First-principles data

rhombohedral LaYBiAs in R3m, No. 160 / r2SCAN+rVV10 / real part of the dielectric function at 633 nm 7.6 / ε2 at 633 nm 9.1
ScRh3Sn2 in P-3m1 / r²SCAN / real part of the dielectric function at 633 nm 5.8 / ε2 at 633 nm 14
Sr2Pt7 in R-3m / r²SCAN / real part of the dielectric function at 633 nm -10 / ε2 at 633 nm 23
monoclinic Zr5Te in C2/m, No. 12 / r²SCAN / real part of the dielectric function at 633 nm -3.9 / ε2 at 633 nm 24
trigonal MgScSe2 in P-3m1, No. 164 / r²SCAN / real part of the dielectric function at 633 nm 1.2 / ε2 at 633 nm 1.6
La4PtGa12 in Im-3m / r²SCAN / real part of the dielectric function at 633 nm -9.0 / ε2 at 633 nm 33
cubic Mn4Ir7Ge6 in Im-3m, No. 229 / r²SCAN / real part of the dielectric function at 633 nm 16 / ε2 at 633 nm 16
Zr2Pd4In3 in P-3m1 / r²SCAN / real part of the dielectric function at 633 nm 4.4 / ε2 at 633 nm 15
rhombohedral CaYTeSe in R3m, No. 160 / r2SCAN+rVV10 / real part of the dielectric function at 633 nm 1.5 / ε2 at 633 nm 2.0
tetragonal Co2RuGa4 in I4/mmm, No. 139 / r²SCAN / real part of the dielectric function at 633 nm -7.1 / ε2 at 633 nm 17
orthorhombic ScNiCu in Cmcm, No. 63 / r²SCAN / real part of the dielectric function at 633 nm -3.4 / ε2 at 633 nm 19
MnRh4AuGa2 in P4/mmm / r²SCAN / real part of the dielectric function at 633 nm 3.1 / ε2 at 633 nm 21
tetragonal Y2Ru4Ge3P in P4mm, No. 99 / r²SCAN / real part of the dielectric function at 633 nm 6.1 / ε2 at 633 nm 14
tetragonal LaIrSiP in P4/nmm, No. 129 / r²SCAN / real part of the dielectric function at 633 nm 12 / ε2 at 633 nm 8.8
monoclinic La4Rh2Pd5 in P2/m, No. 10 / r²SCAN / real part of the dielectric function at 633 nm 6.4 / ε2 at 633 nm 19
cubic Co2ZnSi in Fm-3m, No. 225 / r²SCAN / real part of the dielectric function at 633 nm 0.63 / ε2 at 633 nm 17